formula; symmetry; case; theory; remark; result
Mg6RhPt; C2/m, No. 12; Mg_Rh (q = 0), 32-atom simulation cell, with respect to the elemental phases; MS0; doubtful: it includes the strain energy of another functional's geometry; E_form 1.37 eV
ZrCo2P2; I4/mmm; -; PBEsol; -; wavenumber of the lowest-lying optical phonon at the Brillouin zone centre (negative if imaginary) 155.4 cm⁻¹